r2SCAN+rVV10 predicts that a gain peak (mostly the antisymmetric C-H stretch of CH3 bonded to C) in the infrared difference spectrum (after less before, reacting groups only, field normal to the surface, 20 cm-1 line width) of the step Si-H* + Mo(NtBu)2(NMe2)2 → Si-Mo(NtBu)2(NMe2)* + HNMe2 on H-terminated Si(100)-(2×1) (one H per dimer atom) (in-plane cell area of 1.2 nm²) (remark: not checked against measurements; the product may have lower forms) has an infrared intensity gained (per cell, as that of one line of the same height) of 24 km/mol.